Simulation summary

1. Ag2ZnScF7 (space group Imm2): DFT (r2SCAN) magnetic moment 0.00 μB/atom